crystal & space group & system & functional & remark & result \\
\hline
4H-CSi & P6$_{3}$mc, hexagonal & Be on the Si site neighboring Ti on the Si site, 4H polytype, charge 0, spin 1, on the hexagonal site of Si and the quasi-cubic site of Si, about Cs symmetry, nucleus: C with 4 Si at 1.89 to 1.90 Å, 3.01 Å from the atom with the most spin, mean of 2 alike & r2SCAN on HSE06 geometries & - & net spin on the atom (in its Voronoi cell) 0.072 electrons \\
Si & - & substitutional Sn impurity neighboring an interstitial Ni atom, charge +1, spin 1/2, about Cs symmetry, nucleus: Si with 1 Ni at 2.26 Å and 4 Si at 2.34 to 2.47 Å, 2.26 Å from the atom with the most spin & DFT-HSE06 & sensitive to the k-mesh & net spin on the atom (in its Voronoi cell) 0.080 electrons; net s spin on the atom (in its PAW sphere) 0.002 electrons; net p spin on the atom (in its PAW sphere) 0.036 electrons; net d spin on the atom (in its PAW sphere) -0.002 electrons \\
monoclinic HfO$_{2}$ & P2$_{1}$/c, monoclinic & F on the O site neighboring Y on the Hf site, charge -1, spin 1/2, on the O site with 3 Hf at a mean 2.08 Å, about C1 symmetry, nucleus: Hf with 6 O at 2.07 to 2.27 Å and 1 F at 2.16 Å, with the most spin & r2SCAN on HSE06 geometries & - & net spin on the atom (in its Voronoi cell) 0.265 electrons \\
rutile TiO2 & P42/mnm & vanadium (V, which isn't a vacancy) on Ti's site, charge 0, spin 1/2, about C2v symmetry, nucleus: V with 6 O at 1.73 to 2.16 Å, part of the defect and with the most spin & PBEsol on HSE06 geometries & its structure isn't quite that of the measured centre & net spin on the atom (in its Voronoi cell) 0.837 electrons \\
baddeleyite (O$_{2}$Zr) & - & Sc on the Zr site neighboring an O-site vacancy, charge +2, spin 1/2, on the O site with 3 Zr at a mean 2.09 Å, about C1 symmetry, nucleus: Sc with 6 O at 2.04 to 2.17 Å, part of the defect, 2.17 Å from the atom with the most spin & PBEsol on HSE06 geometries & - & net spin on the atom (in its Voronoi cell) -0.009 electrons \\
ordered Hf$_{0.5}$Zr$_{0.5}$O$_{2}$ & Pc, monoclinic & Al on the Zr site neighboring W on the Hf site, polar orthorhombic phase, Hf and Zr in alternate (001) planes, charge -2, spin 3/2, about C1 symmetry, nucleus: Hf with 7 O at 2.05 to 2.23 Å, 3.44 Å from the atom with the most spin & PBEsol on HSE06 geometries & - & net spin on the atom (in its Voronoi cell) 0.014 electrons \\
quartz (O$_{2}$Si) & P3$_{2}$21, trigonal & S on the O site neighboring an interstitial Na atom, charge 0, spin 1/2, about C1 symmetry, nucleus: Si with 4 O at 1.59 to 1.62 Å, 3.14 Å from the atom with the most spin & PBEsol on HSE06 geometries & - & net spin on the atom (in its Voronoi cell) 0.014 electrons \\
hafnon (HfO$_{4}$Si) & - & B on the Si site neighboring an O-site vacancy, charge +2, spin 1/2, about Cs symmetry, nucleus: Si with 4 O at 1.62 to 1.63 Å, 3.34 Å from the atom with the most spin, mean of 2 alike & r2SCAN on HSE06 geometries & - & net spin on the atom (in its Voronoi cell) -0.002 electrons \\
Ge & - & vacancy neighboring an interstitial H atom, at the measured lattice, charge 0, spin 1/2, about Cs symmetry, nucleus: Ge with 3 Ge at 2.46 to 2.55 Å and 1 H at 2.72 Å, 3.57 Å from the atom with the most spin, mean of 2 alike & DD-PBE0 on HSE06 geometries & probably depends on the cell's size; sensitive to the k-mesh & net spin on the atom (in its Voronoi cell) 0.041 electrons \\
GaP & - & Hg on the Ga site, charge 0, spin 1/2, about Cs symmetry, nucleus: Hg with 4 P at 2.47 to 2.54 Å, part of the defect, 2.54 Å from the atom with the most spin & r2SCAN on HSE06 geometries & probably depends on the cell's size; sensitive to the k-mesh & net spin on the atom (in its Voronoi cell) 0.044 electrons \\
beta-N$_{4}$Si$_{3}$ & P6$_{3}$/m, hexagonal & interstitial Ir atom, charge +2, spin 1/2, about Ci symmetry, nucleus: Si with 4 N at 1.71 to 1.78 Å, 2.8 Å from the atom with the most spin, mean of 2 alike & DD-PBE0 on HSE06 geometries & - & net spin on the atom (in its Voronoi cell) -0.001 electrons \\
zinc-blende Si$_{0.5}$Ge$_{0.5}$ & - & Cd on the Si site, an ordered alloy, charge -1, spin 1/2, about Cs symmetry, nucleus: Si with 4 Ge at 2.38 to 2.41 Å, 6.24 Å from the atom with the most spin & DFT-HSE06 & sensitive to the k-mesh & net spin on the atom (in its Voronoi cell) 0.021 electrons; net s spin on the atom (in its PAW sphere) 0.001 electrons; net p spin on the atom (in its PAW sphere) 0.009 electrons; net d spin on the atom (in its PAW sphere) 0.001 electrons \\